## dititanium carbide (R-3m, no. 166)
r²SCAN results
worst-axis resistivity scaling figure of merit ρ_0 × λ: 18.8 ×10⁻¹⁶ Ω m²

## K3CdB5O10 (P21/c, no. 14)
r2SCAN shifted to the HSE06 gap results
principal refractive index at 589 nm (axis inclined 17° to c): 1.56
refractive index at 589 nm for light polarized along b: 1.58
n(589 nm) at 48° from the a axis: 1.58

## ZrCo2P2 (I4/mmm)
r²SCAN results
net magnetic moment μ: 0.0 Bohr magnetons per atom

## TaNb6Ru (I4/mmm, no. 139)
r²SCAN results
formation energy per atom: -0.1 eV/atom

## Ag2MgP2S6 (C2/c, no. 15)
r²SCAN results
hole effective mass at 4° from the a axis: 0.92 m_0
hole effective mass along the b axis: 1.1 m_0
effective hole mass along a direction tilted 4° from the normal to the a–b plane: 9.2 m_0

## BaLa3Ru (C2/m, no. 12)
r²SCAN results
Im ε_inter at ħω = 0.5 eV: 63
Im ε_inter at ħω = 0.75 eV: 44
Im ε_inter at ħω = 1 eV: 33
Im ε_inter at ħω = 1.25 eV: 23
Im ε_inter at ħω = 1.5 eV: 20
Im ε_inter at ħω = 2 eV: 17

## Ca6Ag5Bi (Immm)
r²SCAN results
orbital-resolved DOS at E_F for Ca 3d (eV⁻¹ per Ca atom): 0.46
orbital-resolved DOS at E_F for Ag 4d (eV⁻¹ per Ag atom): 0.023
orbital-resolved DOS at E_F for Bi 6s (eV⁻¹ per Bi atom): 0.017
orbital-resolved DOS at E_F for Bi 6p (eV⁻¹ per Bi atom): 0.18

## HfSbS4 (C2/m, no. 12)
r2SCAN+rVV10 results
B_0: 36 GPa